Q: What does PET-MAD-S 1.6+D3(BJ) (machine-learned potential) give for AlAgMo₂O₈ (aluminum silver molybdenum oxide) (P-3m1)?
A: The V/N is 14.0 A^3/atom.

Task: estimate the LDA result for BaSrZnP₂ (barium strontium zinc phosphide) (Cmc2₁).
Answer: V/N 25.4 A^3/atom

Q: What does HSE06 give for Zr₄Pt₂NiPd intermetallic (P1) (ordered P1 structure with 56% unlike-atom pairs)?
A: The electronic density of states near the Fermi level (within about 0.4 eV) is 0.598 states/eV per atom.

Task: estimate the PBEsol result for Pd3Te8 (R-3).
Answer: electronic density of states near the Fermi level (within about 0.4 eV) 0.504 states/eV per atom